amorphous SiO2 with 4.1 OH groups per square nanometer, reaction O-H* + O-Mo(NtBu)2(NMe2)* → (O)2Mo(NtBu)2* + HNMe2 (later ligand exchange; following O-H* + Mo(NtBu)2(NMe2)2 → O-Mo(NtBu)2(NMe2)* + HNMe2; the grafted Mo is bonded to one O of the surface), 1.45 nm² cell / ωB97M-V//r2SCAN+rVV10 (remark: not checked against measurements; may be largely strain; one patch of a glass that a learned potential made) / ΔE to the non-interacting products (reaction energy): 0.66 eV / energy change of reaction up to the adsorbed products: -0.11 eV / E_des of the gaseous product: 0.77 eV
the reaction cyclo[CCCH(O)CHCH]* → CCHCHCH(C)O* on Ir(211) / rev-vdW-DF2 (remark: not checked against measurements) / ΔE_rxn (species adsorbed separately): -0.65 eV
clean W(110) surface, reaction [C5H14NSi]* + AlMe2(OiPr) → Me* + [C5H14NSi]AlMe(OiPr)* (AlMe2(OiPr) = isopropoxodimethylaluminium) at a full inhibitor layer of (dimethylamino)trimethylsilane (bound by SiMe3(NMe2) → SiC5H14N* + ½ H2; 2.0 per nm²), 1.48 nm² cell / r2SCAN+rVV10 (remark: not checked against measurements; other bonds change too) / energy change of reaction from isolated reactants to adsorbed products: -0.47 eV
splitting of chemisorbed RuH(PF3)2 into adsorbed Ru(PF3)2 and a hydrogen adatom on Al-terminated RuAl(100) / rev-vdW-DF2 (remark: this method puts whole depositions too far uphill) / ΔE_rxn (species adsorbed separately): 0.35 eV